- N diffusion along the coincidence interface of Ir(111) with two sheets of graphene, matched at 13:16 surface cells, rotated by 13.9°, graphene strained by -0.5% and -0.5%: r²SCAN+rVV10 (remark: the same calculation in r2SCAN missed its lab check; an idealized interface) segregation energy from its most stable site in bulk Ir (negative if bound) -3.03 eV
- reaction Ir(MeCp)(cod)* → Ir(MeCp)* + cod* on Ir(111) precovered with 5.6 CO per nm², 1.61 nm² cell, cod: 1,5-cyclooctadiene: harmonic transition-state theory on r²SCAN+rVV10//rev-vdW-DF2 (remark: the same calculation in rev-vdW-DF2 missed its lab check on clean surfaces' barriers; a lower path, on which other bonds change too, may exist; DFT didn't follow the whole path; may be too fast, as any rise to the separated fragments isn't counted) log10 of the forward rate constant in s⁻¹ (200 °C) -5.8, log10 of the forward rate constant in s⁻¹ (300 °C) -2.3, log10 of the forward rate constant in s⁻¹ (400 °C) 0.2, log10 of the reaction probability per collision from the gas (300 °C, if the layer doesn't block it) -8.9